DFT results

We ran RPBE//r²SCAN+rVV10 on the reaction Al(OiPr)* + 2 F* → Al vacancy + AlF2(OiPr)(g) at a top Al atom (originally bonded to 3 O and 3 F) on fluorinated (0001)-oriented alpha-phase Al<sub>2</sub>O<sub>3</sub>, fluorine areal density 15.3×10¹⁴ cm⁻² (A = 1.37 nm² per surface cell) (remark: not checked against measurements) and found that its desorption energy of the etch product is 2.05 eV.